Q: What does transition-state theory on r2SCAN+rVV10 give for MoCl5 adsorbed on a full inhibitor layer of butanethiol (bound by BuSH → C4H9* + S* + ½ H2; 2.7 per nm²), less one molecule per cell, on clean (110) facet of W (1.48 nm² cell) (remark: not checked against measurements; with estimated vibrations)?
A: The Arrhenius parameter Ea of molecular desorption at 400 °C is 5.58 eV, the log₁₀ of the Arrhenius prefactor for desorption of the intact molecule, in s⁻¹, at 400 °C is 18.7, the log10 of the molecular desorption rate constant in s⁻¹ at 250 °C is -35.1, the log10 of the molecular desorption rate constant in s⁻¹ at 400 °C is -23.1 and the log10 of the molecular desorption rate constant in s⁻¹ at 550 °C is -15.5.

Task: estimate the transition-state theory on optB88-vdW//r2SCAN+rVV10 result for tricarbonyl(trimethylenemethane)ruthenium adsorbed on a full inhibitor layer of butyltrihydroxysilane (bound by Si(nBu)(OH)3 + H* → SiC4H11O2* + H2O; 2.8 per nm²) on a-SiO2 (4.1 OH/nm²) (1.45 nm² cell) (remark: not checked against measurements; one patch of a glass that a learned potential made; the slab has a lower form; with estimated vibrations).
Answer: Arrhenius parameter Ea of molecular desorption at 250 °C 0.80 eV, log10 of the molecular desorption rate constant in s⁻¹ at 150 °C 8.0, log10 of the molecular desorption rate constant in s⁻¹ at 250 °C 9.9 and log10 of the molecular desorption rate constant in s⁻¹ at 350 °C 11.1

Task: estimate the transition-state theory on rev-vdW-DF2//r2SCAN+rVV10 result for MoCl5 adsorbed on a full inhibitor layer of p-toluidine (bound by toluidine → C7H8N* + ½ H2; 2.0 per nm²) on clean (110) facet of Mo (1.54 nm² cell) (remark: not checked against measurements; the adsorbed precursor is ionized, so this holds only at about one per cell; with estimated vibrations).
Answer: Arrhenius parameter Ea of molecular desorption at 400 °C 2.42 eV, log10 of the molecular desorption rate constant in s⁻¹ at 250 °C -6.5, log10 of the molecular desorption rate constant in s⁻¹ at 400 °C -1.3 and log10 of the molecular desorption rate constant in s⁻¹ at 550 °C 2.0

Q: What does transition-state theory on rev-vdW-DF2//r2SCAN+rVV10 give for MoOCl4 adsorbed on a full inhibitor layer of butanethiol (bound by BuSH → C4H9S* + ½ H2; 5.6 per nm²), less one molecule per cell, on clean TiN(100) surface (1.78 nm² cell) (remark: not checked against measurements; it binds more strongly between the inhibitors; rates may be too high at low temperature; the adsorbed precursor is ionized, so this holds only at about one per cell; the reference layer relaxed to a lower form; with estimated vibrations)?
A: The Arrhenius parameter Ea of molecular desorption at 400 °C is 0.94 eV, the log10 of the molecular desorption rate constant in s⁻¹ at 250 °C is 7.5, the log10 of the molecular desorption rate constant in s⁻¹ at 400 °C is 9.6 and the log10 of the molecular desorption rate constant in s⁻¹ at 550 °C is 10.8.

Task: estimate the transition-state theory on rev-vdW-DF2//r2SCAN+rVV10 result for MoOCl4 adsorbed on a full inhibitor layer of aniline (bound by aniline + OH* → C6H6N* + H2O; 4.5 per nm²), less one molecule per cell, on amorphous Al2O3 with 7.2 OH per nm² (1.11 nm² cell) (remark: not checked against measurements; one patch of a glass that a learned potential made; the slab has a lower form; with estimated vibrations).
Answer: Arrhenius parameter Ea of molecular desorption at 400 °C 0.87 eV, log10 of the molecular desorption rate constant in s⁻¹ at 250 °C 9.1, log10 of the molecular desorption rate constant in s⁻¹ at 400 °C 11.0 and log10 of the molecular desorption rate constant in s⁻¹ at 550 °C 12.1

Q: What does transition-state theory on r2SCAN+rVV10 give for HfCl4 adsorbed on a full inhibitor layer of acetylacetone (enol) (bound by Hacac + OH* → C5H7O2* + H2O; 2.5 per nm²) on disordered RuO2 layer on Ru(0001), with 3.8 OH per nm² (a model of ruthenium's native oxide) (1.57 nm² cell) (remark: not checked against measurements; one patch of a glass that a learned potential made; with estimated vibrations)?
A: The Arrhenius parameter Ea of molecular desorption at 250 °C is 1.83 eV, the log₁₀ of the Arrhenius prefactor for desorption of the intact molecule, in s⁻¹, at 250 °C is 18.7, the log10 of the molecular desorption rate constant in s⁻¹ at 150 °C is -3.0, the log10 of the molecular desorption rate constant in s⁻¹ at 250 °C is 1.1 and the log10 of the molecular desorption rate constant in s⁻¹ at 350 °C is 3.9.

Task: estimate the transition-state theory on rev-vdW-DF2//r2SCAN+rVV10 result for tricarbonyl(trimethylenemethane)ruthenium adsorbed on a full inhibitor layer of acetylacetone (enol) (bound by Hacac → C5H7O2* + ½ H2; 2.5 per nm²), less one molecule per cell, on clean (0001) facet of Ru (1.57 nm² cell) (remark: not checked against measurements; it binds more strongly between the inhibitors; with estimated vibrations).
Answer: Arrhenius parameter Ea of molecular desorption at 250 °C 0.52 eV, log10 of the molecular desorption rate constant in s⁻¹ at 150 °C 11.3 and log10 of the molecular desorption rate constant in s⁻¹ at 250 °C 12.5

Q: What does transition-state theory on optB88-vdW//r2SCAN+rVV10 give for H2O adsorbed on a full inhibitor layer of butylphosphonic acid (bound by BuPO3H2 + OH* → PC4H10O3* + H2O; 3.4 per nm²) on a-TiO2 (4.1 OH/nm²) (1.46 nm² cell) (remark: r2SCAN+rVV10 missed its lab check on layers' densities and losses; one patch of a glass that a learned potential made)?
A: The Arrhenius parameter Ea of molecular desorption at 250 °C is 0.60 eV, the log10 of the molecular desorption rate constant in s⁻¹ at 150 °C is 8.8, the log10 of the molecular desorption rate constant in s⁻¹ at 250 °C is 10.2, the log10 of the molecular desorption rate constant in s⁻¹ at 350 °C is 11.1 and the log10 of the molecular desorption rate constant in s⁻¹ at 450 °C is 11.7.

Task: estimate the transition-state theory on rev-vdW-DF2//r2SCAN+rVV10 result for benzotriazole adsorbed on clean (111) facet of Cu (0.88 nm² cell) (remark: this method missed its lab check on desorption).
Answer: Arrhenius parameter Ea of molecular desorption at 250 °C 0.69 eV, log10 of the molecular desorption rate constant in s⁻¹ at 150 °C 9.1, log10 of the molecular desorption rate constant in s⁻¹ at 250 °C 10.7, log10 of the molecular desorption rate constant in s⁻¹ at 350 °C 11.8 and log10 of the molecular desorption rate constant in s⁻¹ at 450 °C 12.5

Task: estimate the transition-state theory on HSE06-D3(BJ)//r2SCAN+rVV10 result for tris(acetylacetonato)ruthenium adsorbed on W native oxide, modeled as a-WO3 with 4.1 OH/nm² (1.46 nm² cell) (remark: not checked against measurements; one patch of a glass that a learned potential made).
Answer: Arrhenius parameter Ea of molecular desorption at 250 °C 1.37 eV, log10 of the molecular desorption rate constant in s⁻¹ at 150 °C 3.6, log10 of the molecular desorption rate constant in s⁻¹ at 250 °C 6.7, log10 of the molecular desorption rate constant in s⁻¹ at 350 °C 8.8 and log10 of the molecular desorption rate constant in s⁻¹ at 450 °C 10.3

Task: estimate the transition-state theory on rev-vdW-DF2//r2SCAN+rVV10 result for (diethylamino)trimethylsilane adsorbed on a-HfO2 (6.7 OH/nm²) (1.19 nm² cell) (remark: not checked against measurements; one patch of a glass that a learned potential made).
Answer: Arrhenius parameter Ea of molecular desorption at 250 °C 0.81 eV, log10 of the molecular desorption rate constant in s⁻¹ at 150 °C 9.5, log10 of the molecular desorption rate constant in s⁻¹ at 250 °C 11.3 and log10 of the molecular desorption rate constant in s⁻¹ at 350 °C 12.6

Q: What does transition-state theory on optB88-vdW//r2SCAN+rVV10 give for MoCl5 adsorbed on a full inhibitor layer of butanethiol (bound by BuSH + OH* → C4H9S* + H2O; 4.1 per nm²) on a-MoO3 with 4.1 OH/nm² (Mo native oxide model) (1.46 nm² cell) (remark: not checked against measurements; one patch of a glass that a learned potential made; with estimated vibrations)?
A: The Arrhenius parameter Ea of molecular desorption at 400 °C is 0.82 eV, the log10 of the molecular desorption rate constant in s⁻¹ at 250 °C is 8.6, the log10 of the molecular desorption rate constant in s⁻¹ at 400 °C is 10.4 and the log10 of the molecular desorption rate constant in s⁻¹ at 550 °C is 11.5.

Task: estimate the transition-state theory on optB88-vdW//r2SCAN+rVV10 result for tetrakis(ethylmethylamido)hafnium adsorbed on a full inhibitor layer of acetylacetone (enol) (bound by Hacac + NH2* → C5H7O2* + NH3; 3.4 per nm²), less one molecule per cell, on amorphous Si3N4 with 4.3 NH2 and 4.3 NH per 100 Å² of surface (1.16 nm² cell) (remark: not checked against measurements; crowded by its periodic images; one patch of a glass that a learned potential made; the slab has a lower form; with estimated vibrations).
Answer: Arrhenius parameter Ea of molecular desorption at 250 °C 1.38 eV, log10 of the molecular desorption rate constant in s⁻¹ at 150 °C 5.5, log10 of the molecular desorption rate constant in s⁻¹ at 250 °C 8.6 and log10 of the molecular desorption rate constant in s⁻¹ at 350 °C 10.7

Task: estimate the transition-state theory on optB88-vdW//r2SCAN+rVV10 result for MoCl5 adsorbed on clean (111) facet of Rh (0.99 nm² cell) (remark: not checked against measurements; its electronic state is in doubt; r2SCAN+rVV10's magnetism here may be an artefact).
Answer: Arrhenius parameter Ea of molecular desorption at 250 °C 4.13 eV, log10 of the molecular desorption rate constant in s⁻¹ at 150 °C -30.9, log10 of the molecular desorption rate constant in s⁻¹ at 250 °C -21.5, log10 of the molecular desorption rate constant in s⁻¹ at 350 °C -15.2 and log10 of the molecular desorption rate constant in s⁻¹ at 450 °C -10.6

Q: What does transition-state theory on optB88-vdW//r2SCAN+rVV10 give for H2 adsorbed on AlN(0001), with NH2 on three in four of the top Al atoms and NH3 on the rest, carrying the product of Ru(tmm)(CO)3 → Ru(tmm)(CO)2* + CO (1.00 nm² cell) (remark: not checked against measurements; the polar slab has an unscreened field; the precursor's own reaction is doubtful)?
A: The Arrhenius parameter Ea of molecular desorption at 250 °C is 0.02 eV, the log10 of the molecular desorption rate constant in s⁻¹ at 150 °C is 11.9, the log10 of the molecular desorption rate constant in s⁻¹ at 250 °C is 12.0, the log10 of the molecular desorption rate constant in s⁻¹ at 350 °C is 12.0 and the log10 of the molecular desorption rate constant in s⁻¹ at 450 °C is 12.0.

Q: What does transition-state theory on r2SCAN+rVV10 give for bis(tert-butylimido)bis(dimethylamido)molybdenum adsorbed on amorphous Ta2O5 with 4.7 OH per nm² (1.27 nm² cell) (remark: not checked against measurements; a lower, reacted state exists; crowded by its periodic images; one patch of a glass that a learned potential made; the slab has a lower form)?
A: The Arrhenius parameter Ea of molecular desorption at 250 °C is 1.78 eV, the log₁₀ of the Arrhenius prefactor for desorption of the intact molecule, in s⁻¹, at 250 °C is 21.9, the log10 of the molecular desorption rate constant in s⁻¹ at 150 °C is 0.6, the log10 of the molecular desorption rate constant in s⁻¹ at 250 °C is 4.7, the log10 of the molecular desorption rate constant in s⁻¹ at 350 °C is 7.4 and the log10 of the molecular desorption rate constant in s⁻¹ at 450 °C is 9.4.

Q: What does transition-state theory on rev-vdW-DF2//r2SCAN+rVV10 give for tricarbonyl(cycloheptatriene)molybdenum adsorbed on clean (111) facet of Pt (1.07 nm² cell) (remark: this method missed its lab check on desorption; a lower, reacted state exists; crowded by its periodic images; its electronic state is in doubt; the adsorbed molecule has a nearly broken bond)?
A: The Arrhenius parameter Ea of molecular desorption at 250 °C is 3.55 eV, the log10 of the molecular desorption rate constant in s⁻¹ at 150 °C is -20.8, the log10 of the molecular desorption rate constant in s⁻¹ at 250 °C is -12.7, the log10 of the molecular desorption rate constant in s⁻¹ at 350 °C is -7.2 and the log10 of the molecular desorption rate constant in s⁻¹ at 450 °C is -3.3.